r2SCAN on r2SCAN+rVV10 geometries run on amorphous Al2O3 with a surface OH density of 7.2 nm⁻², C atom (bonded to 3 H and B; C-B 1.62 Å; one of 2 alike) of intact adsorbed BMe3, coverage 0.90 per nm² (remark: one small patch, and a learned potential made the glass; the surface is metastable, as it has a lower form) finished: ground-state q_Bader(C) = -0.57 e, final-state Bader charge of C, including the core-hole charge = -1.31 e, number of electrons gained by the adsorbate on core-hole formation from Bader analysis, which overestimates the charge transfer = 0.09, difference between the highest and lowest initial-state C 1s shifts of like atoms = 0.07 eV
r2SCAN on r2SCAN+rVV10 geometries run on pristine Mo(110), C atom (bonded to 2 H, N and C; one of 2 alike) of intact adsorbed SiMe3(NEt2), coverage 0.89 per nm² finished: ground-state q_Bader(C) = 0.33 e, final-state Bader charge of C, including the core-hole charge = -0.75 e, number of electrons gained by the adsorbate on core-hole formation from Bader analysis, which overestimates the charge transfer = 0.47
r2SCAN on r2SCAN+rVV10 geometries run on bare Si(100) p(2×2) surface with tilted dimers, C atom (in C6H7; bonded to H and 2 C; one of 4 alike) of reacted Pt(MeCp)Me3 (split into C8H13Pt (on Si) and CH3 (on Si)), coverage 0.85 per nm² (remark: other products may be lower) finished: ground-state q_Bader(C) = -0.17 e, difference between the highest and lowest initial-state C 1s shifts of like atoms = 0.57 eV
r2SCAN on r2SCAN+rVV10 geometries run on bare amorphous InGaZnO4, C atom (bonded to H, C and 2 Co) of intact adsorbed dicobalt hexacarbonyl tert-butylacetylene, coverage 0.86 per nm² (remark: one small patch, and a learned potential made the glass) finished: ground-state q_Bader(C) = -0.34 e, final-state Bader charge of C, including the core-hole charge = -1.25 e, number of electrons gained by the adsorbate on core-hole formation from Bader analysis, which overestimates the charge transfer = 0.09
r2SCAN on r2SCAN+rVV10 geometries run on clean m-HfO2(-111), C atom (in C9H24HfN3; bonded to 3 H and N; C-N 1.48 Å; one of 2 alike) of the adsorbed product of the step Hf(NEtMe)4 → Hf(NEtMe)3* + NEtMe*, coverage 0.76 per nm² (remark: the product may have lower forms) finished: ground-state q_Bader(C) = 0.26 e, final-state Bader charge of C, including the core-hole charge = -0.81 e, number of electrons gained by the adsorbate on core-hole formation from Bader analysis, which overestimates the charge transfer = 0.18, difference between the highest and lowest initial-state C 1s shifts of like atoms = 0.18 eV
r2SCAN on r2SCAN+rVV10 geometries run on pristine Ir(111), C atom (bonded to 3 H and N; one of 10 alike) of intact adsorbed Ta(NMe2)5, coverage 0.98 per nm² (remark: partly dissociated, with a bond stretched by over 18%; the hole is probably overscreened in this small cell; a charge-transfer final state, so the main line may lie higher) finished: final-state Bader charge of C, including the core-hole charge = -0.76 e, number of electrons gained by the adsorbate on core-hole formation from Bader analysis, which overestimates the charge transfer = 0.77
r2SCAN on r2SCAN+rVV10 geometries run on α-cristobalite SiO2(101) with 4.9 Q³ silanols/nm², C atom (in C3H7Cl2Si; bonded to 2 H, C and Si) of the adsorbed product of the step O-H* + Si(nPr)Cl3 → O-Si(nPr)Cl2* + HCl, coverage 0.61 per nm² (remark: the product may have lower forms) finished: ground-state q_Bader(C) = -0.75 e, final-state Bader charge of C, including the core-hole charge = -1.40 e, number of electrons gained by the adsorbate on core-hole formation from Bader analysis, which overestimates the charge transfer = 0.08
r2SCAN on r2SCAN+rVV10 geometries run on bare Ru(0001), C atom (in CH3Zn; bonded to 3 H and Zn) of reacted ZnMe2 (split into CH3Zn (on Ru) and CH3 (on Ru)), coverage 0.99 per nm² (remark: other products may be lower; a charge-transfer final state, so the main line may lie higher) finished: final-state Bader charge of C, including the core-hole charge = -1.17 e, number of electrons gained by the adsorbate on core-hole formation from Bader analysis, which overestimates the charge transfer = 0.65
r2SCAN on r2SCAN+rVV10 geometries run on pristine W(110), C atom (bonded to H and 2 C, and to W of the surface; one of 2 alike) of intact adsorbed PhSH, coverage 0.88 per nm² (remark: at best metastable, as a reacted form is lower) finished: ground-state q_Bader(C) = -0.20 e, final-state Bader charge of C, including the core-hole charge = -1.25 e, number of electrons gained by the adsorbate on core-hole formation from Bader analysis, which overestimates the charge transfer = 0.85
r2SCAN meta-GGA run on 4H-SiC, In substitutional on Si, 4H polytype, charge -1, on the Si site with 4 C at 1.89 to 1.90 Å, atom: C with 3 Si at 1.83 Å and 1 In at 2.12 Å, 2.1 Å from the defect finished: C Bader charge q (ground state) = -2.53 e, change in C Bader charge relative to the perfect crystal = 0.20 e
r2SCAN on r2SCAN+rVV10 geometries run on gaseous (tert-butylimido)tris(diethylamido)niobium (Nb(NtBu)(NEt2)3), C atom (bonded to 3 H and C; the higher in binding energy of 2 such; one of 6 alike), isolated molecule finished: ground-state q_Bader(C) = 0.08 e, final-state Bader charge of C, including the core-hole charge = -1.09 e, difference between the highest and lowest initial-state C 1s shifts of like atoms = 0.22 eV
r2SCAN on r2SCAN+rVV10 geometries run on bare β-Si3N4(0001), C atom (in C2H5O; bonded to 3 H and C) of reacted EtOH (split into C2H5O (on Si) and H (on N)), coverage 0.67 per nm² (remark: the surface is metastable, as it has a lower form; other products may be lower) finished: ground-state q_Bader(C) = 0.04 e, final-state Bader charge of C, including the core-hole charge = -1.09 e, number of electrons gained by the adsorbate on core-hole formation from Bader analysis, which overestimates the charge transfer = 0.09